Calculated properties

crystal, space group, experiment, method, result
rhombohedral LaIr3, "R-3m, no. 166", -, LAK, formation energy -0.60 eV atom⁻¹
periclase (MgO), -, "bulk modulus 163 GPa (300 K, adiabatic)", HSEsol, bulk modulus K 173 GPa